monoclinic HfO2(-111) hydroxylated to 2.3 bridged and 2.3 terminal OH groups/nm², Cl atom (in Cl5W; bonded to W; Cl-W 2.32 Å; one of 2 alike) of reacted WCl6 (split into Cl5W (on Hf and O) and Cl (on Hf)), areal coverage of 0.76 per square nanometer
functional: PBEsol ΔSCF on r²SCAN+rVV10 geometries
remark: its lab check passed, but had no case like this; other products may be lower; less sure, as electrons probably drifted into a level that the hole pulls down
core-level Cl 2p3/2 binding energy (from the vacuum level of the adsorbate-free surface, calibrated to one measured line): 203.78 eV

bare cubic TaN(100), distorted, Cl atom (in Cl4MoO; bonded to Mo, and to Ta of the surface; one of 3 alike) of reacted MoOCl4 (split into Cl4Mo (on N and Ta) and O (on Ta)), coverage 0.65 per nm²
functional: r²SCAN ΔSCF on r²SCAN+rVV10 geometries
remark: its lab check passed, but had no case like this; the thin slab distorts; the surface is metastable, as it has a lower form; the slab is probably too thin, so it may be 0.4 eV off; other products may be lower
core-level Cl 2p3/2 binding energy (from the Fermi level, calibrated to one measured line): 199.16 eV

pristine (0001) facet of β-phase Si3N4, Cl atom (in Cl2HSi; bonded to Si) of reacted SiHCl3 (split into Cl2HSi (on N and Si) and Cl (on Si)), areal coverage of 0.67 per square nanometer
functional: PBEsol ΔSCF on r²SCAN+rVV10 geometries
remark: its lab check passed, but had no case like this; the surface is metastable, as it has a lower form; other products may be lower
core-level Cl 2p3/2 binding energy (from the vacuum level of the adsorbate-free surface, calibrated to one measured line): 205.99 eV

Mo(110) (clean surface), Cl atom (bonded to 3 Mo of the surface; one of 4 alike) of reacted WCl6 (split into Cl2W (on Mo) and 4 × Cl (on Mo)), areal coverage of 0.89 per square nanometer
functional: RPBE ΔSCF on r²SCAN+rVV10 geometries
remark: its lab check passed, but had no case like this; other products may be lower
core-level Cl 2p3/2 binding energy (from the Fermi level, calibrated to one measured line): 199.38 eV

Pt(111) (clean surface), Cl atom (in Cl3Si; bonded to Si, and to Pt of the surface) of reacted SiHCl3 (split into Cl3Si (on Pt) and H (on Pt)), areal coverage of 0.94 per square nanometer
functional: RPBE ΔSCF on r²SCAN+rVV10 geometries
remark: its lab check passed, but had no case like this; other products may be lower
core-level Cl 2p3/2 binding energy (from the Fermi level, calibrated to one measured line): 198.69 eV

AlN(10-10) fully covered with Al-NH2 and N-H groups (one NH2 per top Al, one H per top N), Cl atom (in Cl3Si; bonded to Si; Cl-Si 2.09 Å; one of 2 alike) of the adsorbed product of the step N-H* + SiCl4 → N-SiCl3* + HCl, areal coverage of 1.08 per square nanometer
functional: r²SCAN ΔSCF on r²SCAN+rVV10 geometries
remark: its lab check passed, but had no case like this; the product may have lower forms
core-level Cl 2p3/2 binding energy (from the vacuum level of the adsorbate-free surface, calibrated to one measured line): 203.11 eV

Si(111), with one H on each top Si atom, Cl atom (in ClOS; bonded to S) of reacted SOCl2 (split into ClOS (on Si) and Cl (on Si)), coverage 0.87 per nm²
functional: r²SCAN ΔSCF on r²SCAN+rVV10 geometries
remark: its lab check passed, but had no case like this; other products may be lower; less sure, as electrons probably drifted into a level that the hole pulls down
core-level Cl 2p3/2 binding energy (from the vacuum level of the adsorbate-free surface, calibrated to one measured line): 204.60 eV

a-SiO2/a-InGaZnO4 stack, added Cl atom (bonded to 1 Zn at 2.43 Å and 2 In at 2.72 to 2.75 Å; 2.5 Å into the amorphous InGaZnO4 from the interface) at an O vacancy with added Cl (charge +1; 2.5 Å into the amorphous InGaZnO4 from the interface) in a stack
functional: HSE06 ΔSCF
remark: atoms' shifts narrowly missed their lab check; one small model of the interface; includes a wider rearrangement of the stack
core-level Cl 2p3/2 binding energy (from the valence band maximum of amorphous InGaZnO4, calibrated to one measured line): 196.80 eV

bare, unpassivated (111) Cu2O, Cl atom (bonded to Si, and to Cu of the surface) of intact adsorbed SiMe3Cl, areal coverage of 0.81 per square nanometer
functional: PBEsol ΔSCF on r²SCAN+rVV10 geometries
remark: its lab check passed, but had no case like this; another termination may be more stable; the surface is metastable, as it has a lower form; includes a rearrangement of the slab; at best metastable, as a reacted form is lower
core-level Cl 2p3/2 binding energy (from the vacuum level of the adsorbate-free surface, calibrated to one measured line): 205.51 eV

sphalerite-type ZnS(110) with one H2S for each top-layer Zn, one third of them dissociated into SH and H, Cl atom (in Cl5Si2; bonded to Si; accepting an H bond from S; one of 5 alike) of the adsorbed product of the step S-H* + Si2Cl6 → S-Si(SiCl3)Cl2* + HCl (SiCl3 = trichlorosilyl), areal coverage of 0.82 per square nanometer
functional: r²SCAN ΔSCF on r²SCAN+rVV10 geometries
remark: its lab check passed, but had no case like this; the surface is metastable, as it has a lower form; the product may have lower forms
core-level Cl 2p3/2 binding energy (from the vacuum level of the adsorbate-free surface, calibrated to one measured line): 204.79 eV

fluorinated wurtzite ZnO(10-10) with 11.9 F per nm², Cl atom (in Cl3Si; bonded to Si; one of 3 alike) of reacted SiCl4 (split into Cl3Si (on O) and Cl (on Zn)), areal coverage of 0.75 per square nanometer
functional: r²SCAN ΔSCF on r²SCAN+rVV10 geometries
remark: its lab check passed, but had no case like this; the surface is metastable, as it has a lower form; other products may be lower
core-level Cl 2p3/2 binding energy (from the vacuum level of the adsorbate-free surface, calibrated to one measured line): 206.76 eV

Cu(111) (clean surface), Cl atom (in a molecule with no bond to the surface; bonded to Si; one of 3 alike) of intact adsorbed Si(nPr)Cl3, areal coverage of 1.14 per square nanometer
functional: RPBE ΔSCF on r²SCAN+rVV10 geometries
remark: its lab check passed, but had no case like this; at best metastable, as a reacted form is lower
core-level Cl 2p3/2 binding energy (from the Fermi level, calibrated to one measured line): 200.22 eV

Si0.5Ge0.5(100)-(2×1), with one Cl on each dimer atom, Cl atom (bonded to Si of the surface; Cl-surface Si 2.06 Å) of reacted Cl2 (split into 2 × Cl (on Si)), coverage 0.82 per nm²
functional: r²SCAN ΔSCF on r²SCAN+rVV10 geometries
remark: one random arrangement of the alloy; other products may be lower
core-level Cl 2p3/2 binding energy (from the vacuum level of the adsorbate-free surface, calibrated to one measured line): 204.75 eV

clean anatase-TiO2(101) slab, Cl atom (bonded to Al, and to Ti of the surface) of intact adsorbed AlMe2Cl, areal coverage of 0.86 per square nanometer
functional: r²SCAN ΔSCF on r²SCAN+rVV10 geometries
remark: its lab check passed, but had no case like this
core-level Cl 2p3/2 binding energy (from the vacuum level of the adsorbate-free surface, calibrated to one measured line): 204.00 eV

Pd(111) (clean surface), Cl atom (bonded to 3 Pd of the surface) of the adsorbed product of the step MoCl5 → MoCl4* + Cl*, areal coverage of 0.95 per square nanometer
functional: PBEsol ΔSCF on r²SCAN+rVV10 geometries
remark: its lab check passed, but had no case like this; may be in another magnetic state; the product may have lower forms
core-level Cl 2p3/2 binding energy (from the Fermi level, calibrated to one measured line): 198.10 eV

Co(0001) (clean surface), Cl atom (bonded to 3 Co of the surface; one of 2 alike) of reacted AlMeCl2 (split into CH3Al (on Co) and 2 × Cl (on Co)), areal coverage of 1.19 per square nanometer
functional: PBEsol ΔSCF on r²SCAN+rVV10 geometries
remark: its lab check passed, but had no case like this; other products may be lower
core-level Cl 2p3/2 binding energy (from the Fermi level, calibrated to one measured line): 198.77 eV

bare W(110), Cl atom (bonded to Si, and to W of the surface; one of 4 alike) of intact adsorbed Si2Cl6, coverage 0.88 per nm²
functional: r²SCAN ΔSCF on r²SCAN+rVV10 geometries
remark: its lab check passed, but had no case like this; at best metastable, as a reacted form is lower
core-level Cl 2p3/2 binding energy (from the Fermi level, calibrated to one measured line): 200.53 eV

(111)-oriented TiN with one NH on every N site of the next growth layer, Cl atom (in Cl3Zr; bonded to Zr; accepting an H bond from N; one of 3 alike) of the adsorbed product of the step N-H* + ZrCl4 → N-ZrCl3* + HCl, areal coverage of 1.08 per square nanometer
functional: PBEsol ΔSCF on r²SCAN+rVV10 geometries
remark: its lab check passed, but had no case like this; an idealized termination; the product may have lower forms
core-level Cl 2p3/2 binding energy (from the Fermi level, calibrated to one measured line): 198.47 eV

siloxane-bridged α-quartz SiO2(0001), bare, Cl atom (bonded to Al) of intact adsorbed AlMe2Cl, areal coverage of 0.70 per square nanometer
functional: PBEsol ΔSCF on r²SCAN+rVV10 geometries
remark: its lab check passed, but had no case like this
core-level Cl 2p3/2 binding energy (from the vacuum level of the adsorbate-free surface, calibrated to one measured line): 204.01 eV

O-covered Ir(111) (0.25 ML, fcc sites, 2×2), Cl atom (in Cl3OW; bonded to W, and to Ir of the surface; one of 3 alike) of reacted WOCl4 (split into Cl3OW (on Ir and O) and Cl (on Ir)), areal coverage of 0.98 per square nanometer
functional: PBEsol ΔSCF on r²SCAN+rVV10 geometries
remark: its lab check passed, but had no case like this; other products may be lower
core-level Cl 2p3/2 binding energy (from the Fermi level, calibrated to one measured line): 198.79 eV

Ru(0001) (clean surface), Cl atom (bonded to Si, and to Ru of the surface; one of 2 alike) of intact adsorbed SiMeCl3, areal coverage of 0.99 per square nanometer
functional: r²SCAN ΔSCF on r²SCAN+rVV10 geometries
remark: its lab check passed, but had no case like this; at best metastable, as a reacted form is lower
core-level Cl 2p3/2 binding energy (from the Fermi level, calibrated to one measured line): 200.43 eV

bare GaN(10-10), Cl atom (bonded to Si; Cl-Si 2.03 Å) of intact adsorbed Si2Cl6, coverage 1.01 per nm²
functional: r²SCAN ΔSCF on r²SCAN+rVV10 geometries
remark: its lab check passed, but had no case like this; partly dissociated, with a bond stretched by over 18%; at best metastable, as a reacted form is lower
core-level Cl 2p3/2 binding energy (from the vacuum level of the adsorbate-free surface, calibrated to one measured line): 205.30 eV

bare non-crystalline Al2O3, Cl atom (bonded to Al of the surface) of reacted ZrCl4 (split into Cl3Zr (on Al and O) and Cl (on Al)), areal coverage of 0.90 per square nanometer
functional: r²SCAN ΔSCF on r²SCAN+rVV10 geometries
remark: its lab check passed, but had no case like this; one small patch, and a learned potential made the glass; other products may be lower
core-level Cl 2p3/2 binding energy (from the vacuum level of the adsorbate-free surface, calibrated to one measured line): 204.24 eV

bare CoSi2(111), ending in a Si-Co-Si trilayer, Cl atom (in Cl2OW; bonded to W) of reacted WOCl4 (split into Cl2OW (on Co and Si), Cl (on Si) and Cl (on Co and Si)), coverage 0.91 per nm²
functional: RPBE ΔSCF on r²SCAN+rVV10 geometries
remark: its lab check passed, but had no case like this; other products may be lower
core-level Cl 2p3/2 binding energy (from the Fermi level, calibrated to one measured line): 197.98 eV

Al(111) (clean surface), Cl atom (bonded to 2 Al of the surface) of reacted ClF3 (split into Cl (on Al) and 3 × F (on Al)), areal coverage of 0.91 per square nanometer
functional: r²SCAN ΔSCF on r²SCAN+rVV10 geometries
remark: its lab check passed, but had no case like this; other products may be lower
core-level Cl 2p3/2 binding energy (from the Fermi level, calibrated to one measured line): 199.31 eV

bare, unpassivated (100) MgO, Cl atom (in Cl3Ti; bonded to Ti; Cl-Ti 2.21 Å) of the adsorbed product of the step TiCl4 → TiCl3* + Cl*, areal coverage of 0.71 per square nanometer
functional: HSE06 ΔSCF on r²SCAN+rVV10 geometries
remark: its lab check passed, but had no case like this; the product may have lower forms
core-level Cl 2p3/2 binding energy (from the vacuum level of the adsorbate-free surface, calibrated to one measured line): 203.31 eV

Ta(110) (clean surface), Cl atom (in ClSi; bonded to Si) of reacted Si2Cl6 (split into ClSi (on Ta), 5 × Cl (on Ta) and Si (on Ta)), areal coverage of 0.81 per square nanometer
functional: r²SCAN ΔSCF on r²SCAN+rVV10 geometries
remark: its lab check passed, but had no case like this; other products may be lower
core-level Cl 2p3/2 binding energy (from the Fermi level, calibrated to one measured line): 198.76 eV

amorphous Ta2O5 with 4.7 OH per nm², Cl atom (in Cl3Si; bonded to Si; one of 3 alike) of reacted SiCl4 (split into Cl3Si (on O) and Cl (with no bond to the surface)), coverage 0.79 per nm²
functional: HSE06 ΔSCF on r²SCAN+rVV10 geometries
remark: its lab check passed, but had no case like this; one small patch, and a learned potential made the glass; the surface is metastable, as it has a lower form; other products may be lower
core-level Cl 2p3/2 binding energy (from the vacuum level of the adsorbate-free surface, calibrated to one measured line): 204.28 eV

MIM structure with a monoclinic ZrO2(010) dielectric and TiN(001) electrodes, added Cl atom (bonded to 2 Zr at 2.53 to 2.61 Å and 1 Ti at 2.54 Å; 2.3 Å into the monoclinic ZrO2(010) from the electrode's outer plane) at Cl on O's site (2.3 Å into the monoclinic ZrO2(010) from the electrode's outer plane) in a stack
functional: LAK ΔSCF on r²SCAN geometries
remark: atoms' shifts narrowly missed their lab check; one small model of the interface; the stack has a lower, rebuilt form; includes a wider rearrangement of the stack; the stack's own moments are left out; the oxide's binding energies are probably too high
core-level Cl 2p3/2 binding energy (from the Fermi level, calibrated to one measured line): 199.97 eV

bare, unpassivated (110) InP, Cl atom (bonded to In of the surface) of reacted SiH2Cl2 (split into ClH2Si (on P) and Cl (on In)), areal coverage of 0.68 per square nanometer
functional: HSE06 ΔSCF on r²SCAN+rVV10 geometries
remark: its lab check passed, but had no case like this; other products may be lower
core-level Cl 2p3/2 binding energy (from the vacuum level of the adsorbate-free surface, calibrated to one measured line): 202.52 eV

Rh(111) (clean surface), Cl atom (in Cl3MoO; bonded to Mo, and to 2 Rh of the surface) of the adsorbed product of the step MoOCl4 → MoOCl3* + Cl*, areal coverage of 1.01 per square nanometer
functional: PBEsol ΔSCF on r²SCAN+rVV10 geometries
remark: its lab check passed, but had no case like this; the product may have lower forms
core-level Cl 2p3/2 binding energy (from the Fermi level, calibrated to one measured line): 198.68 eV